Li4MnCr3(PO4)4 [Pm] | r²SCAN+U | volume per atom: 10.7 Å³/atom
monoclinic Ba<sub>2</sub>Ag<sub>2</sub>TeSe<sub>2</sub> [C2/m] | r²SCAN+rVV10 | volume per atom: 31.7 Å³/atom
Mg5ZnIn [P4/mmm] | DFT-r2SCAN | volume per atom: 22.1 Å³/atom
Ca2CuGa3 [Cm] | DFT-r2SCAN | volume per atom: 20.2 Å³/atom
La6NiIn2 [P-62m] | DFT-r2SCAN | volume per atom: 31.6 Å³/atom
Zn2Al2S5 [P21] | DFT-r2SCAN | volume per atom: 20.8 Å³/atom
Y2RhP [Amm2] | DFT-r2SCAN | volume per atom: 21.0 Å³/atom
Sr2CoO4 [P21/c] | r²SCAN+U | volume per atom: 14.9 Å³/atom
monoclinic ZrAu<sub>6</sub>Al [C2/m] | DFT-r2SCAN | volume per atom: 17.5 Å³/atom
orthorhombic Pd<sub>3</sub>Ag<sub>2</sub>Au<sub>3</sub> [Immm] | DFT-r2SCAN | volume per atom: 16.4 Å³/atom
rhombohedral Ca<sub>2</sub>Rh<sub>3</sub>Al [R-3m] | DFT-r2SCAN | volume per atom: 17.7 Å³/atom
hexagonal Na<sub>3</sub>Sr<sub>3</sub>AlSb<sub>4</sub> [P6<sub>3</sub>mc] | r²SCAN+rVV10 | volume per atom: 32.3 Å³/atom